interstitial H near the pseudomorphic In$_{0.5}$Ga$_{0.5}$P/GaAs(001) interface, interface 1, 4.2 Å into the GaAs, charge-dependent bonding: 1 As + 1 Ga (q = +1), 1 Ga (q = -1) | hybrid DFT (HSE06) (remark: one site in one model; shallow levels aren't counted) | stable charge with the Fermi level at the VBM of GaAs 1 e | stable charge with the Fermi level at the CBM of GaAs -1 e